Relaxed structures from a DFT study of the aqueous oxidation of the Si-H bond of SiF3-H by H2O2 with F⁻; 3 further explicit waters, its parts already together, multistep oxidation

They can include metastable forms and fragments. Learned potentials proposed many of the starting structures.

The reactants' complex (4 F, 9 H, 5 O and 1 Si atoms, charge -1, singlet), relaxed in B3LYP-D4 in a continuum of water:
19
pbc="F F F"
F -0.943 2.584 -1.507
Si -0.396 1.1 -1.766
F 1.143 1.186 -2.176
F -1.107 0.74 -3.168
H -0.864 0.128 -0.805
O 1.912 1.047 0.812
O 0.722 1.761 0.42
F 1.394 -1.359 0.247
O -0.968 1.016 2.33
O 0.634 -1.829 -2.202
O -0.75 -1.599 1.665
H 1.708 0.083 0.563
H 0.079 1.558 1.164
H -0.96 0.039 2.142
H -1.873 1.307 2.137
H 0.924 -1.686 -1.26
H -0.193 -2.326 -2.132
H -0.555 -2.19 2.408
H 0.093 -1.56 1.126

The products' complex (4 F, 9 H, 5 O and 1 Si atoms, charge -1, singlet), relaxed in B3LYP-D4 in a continuum of water:
19
pbc="F F F"
F 3.092 0.784 -0.104
Si 1.752 0.471 -1.08
F 2.743 0.263 -2.367
F 1.202 1.99 -0.797
H 0.506 -1.311 -0.338
O 1.315 -0.791 -0.103
O -2.125 0.237 -0.965
F 0.414 0.231 -2.127
O -1.615 1.388 1.489
O -0.996 -2.21 -0.418
O 0.561 -0.011 2.433
H 0.292 -0.794 2.936
H -1.312 0.401 -1.48
H -1.322 2.307 1.402
H -1.961 0.686 -0.1
H -1.061 -2.768 -1.208
H -1.553 -1.417 -0.618
H -0.837 0.906 1.866
H 0.906 -0.361 1.578

An intermediate (4 F, 9 H, 5 O and 1 Si atoms, charge -1, singlet), relaxed in B3LYP-D4 in a continuum of water:
19
pbc="F F F"
F -1.14 -1.17 -0.935
Si -1.959 0.263 -0.94
F -2.93 -0.307 0.347
F -1.312 1.398 0.043
H -3.151 0.492 -1.767
O 1.101 -1.108 1.588
O 1.255 -1.849 0.363
F -0.953 0.804 -2.224
O 1.958 1.289 0.856
O 1.725 1.273 -1.864
O -1.531 -1.325 2.57
H 1.438 -0.193 1.341
H -0.616 -1.235 2.229
H 1.911 1.301 -0.135
H 2.894 1.421 1.069
H 0.78 1.087 -2.047
H 0.416 -1.666 -0.109
H -2.088 -0.989 1.844
H 2.203 0.512 -2.229

An intermediate (4 F, 9 H, 5 O and 1 Si atoms, charge -1, singlet), relaxed in B3LYP-D4 in a continuum of water:
19
pbc="F F F"
F 0.318 -1.341 1.134
Si 1.434 0.027 1.488
F 2.512 -0.679 0.352
F 2.59 1.259 1.796
H 0.376 0.686 2.324
O 1.152 0.783 -1.24
O 0.678 1.009 0.125
F 2.068 -0.917 2.754
O -1.793 -1.162 -0.223
O -1.955 1.359 0.081
O -0.606 -0.919 -2.463
H 1.925 0.198 -1.079
H -0.974 -1.299 0.364
H -1.13 -0.451 -3.133
H -2.032 -0.172 -0.056
H -2.246 1.668 0.953
H -0.954 1.351 0.117
H -1.405 -1.148 -1.18
H 0.043 -0.252 -2.115

An intermediate (4 F, 9 H, 5 O and 1 Si atoms, charge -1, singlet), relaxed in B3LYP-D4 in a continuum of water:
19
pbc="F F F"
F 1.057 -0.542 -0.052
Si 1.25 0.987 0.643
F 2.053 1.511 -0.835
F 0.468 0.384 2.096
H 1.226 2.386 1.186
O -1.099 0.74 -1.031
O -0.396 1.546 -0.034
F 2.765 0.59 1.307
O -0.685 -1.995 2.135
O -1.831 -1.468 -0.205
O 0.601 0.775 -2.897
H -0.454 0.663 -1.847
H -1.295 -2.016 2.889
H 0.847 -0.098 -3.241
H -0.221 -1.125 2.199
H -2.794 -1.436 -0.096
H -1.458 -1.712 0.694
H 1.331 1.037 -2.283
H -1.364 -0.227 -0.627

An intermediate (4 F, 9 H, 5 O and 1 Si atoms, charge -1, singlet), relaxed in B3LYP-D4 in a continuum of water:
19
pbc="F F F"
F -3.149 1.025 -0.237
Si -1.829 0.079 0.233
F -1.436 1.091 1.518
F -2.769 -0.91 1.233
H -1.884 -0.836 -0.935
O -0.386 0.867 -2.074
O -0.636 1.209 -0.701
F 1.367 2.111 0.17
O 1.577 0.369 2.217
O -0.252 -0.984 0.797
O 1.078 -1.419 -1.546
H 0.176 0.056 -2.003
H 0.453 1.697 -0.225
H 2.438 -0.078 2.216
H 1.652 1.075 1.535
H 0.403 -0.519 1.393
H 0.271 -1.264 0.005
H 2.047 -1.351 -1.535
H 0.88 -2.217 -2.061

An intermediate (4 F, 9 H, 5 O and 1 Si atoms, charge -1, singlet), relaxed in B3LYP-D4 in a continuum of water:
19
pbc="F F F"
F -1.281 -0.595 1.751
Si -1.34 0.985 1.297
F 0.189 1.236 2.073
F -2.803 0.728 0.502
H -1.948 1.986 2.193
O -0.474 1.373 -0.14
O -1.178 1.485 -1.392
F 1.137 -1.913 -1.798
O 1.86 0.057 -0.675
O 2.407 -0.335 1.947
O -1.454 -1.111 -2.014
H -1.304 0.53 -1.661
H 1.592 0.173 2.15
H 1.043 0.594 -0.515
H 1.477 -1.05 -1.29
H 2.176 -0.169 0.24
H 2.223 -1.237 2.251
H -0.545 -1.486 -2.004
H -1.777 -1.253 -2.917

An intermediate (4 F, 9 H, 5 O and 1 Si atoms, charge -1, singlet), relaxed in B3LYP-D4 in a continuum of water:
19
pbc="F F F"
F 3.713 -0.278 0.407
Si 2.229 0.088 0.991
F 2.255 1.575 0.115
F 2.119 -1.405 1.773
H 2.095 0.825 2.256
O -0.14 1.107 -1.794
O 0.479 2.413 -1.776
F -2.35 1.41 -0.863
O -0.731 -2.171 0.435
O 0.908 -0.387 -0.001
O -2.978 -0.784 0.301
H -1.105 1.278 -1.393
H 1.166 2.301 -1.081
H 0.239 -1.21 0.197
H -1.613 -1.687 0.384
H 0.517 0.224 -0.731
H -2.753 0.097 -0.131
H -0.745 -2.833 -0.275
H -3.305 -0.563 1.186
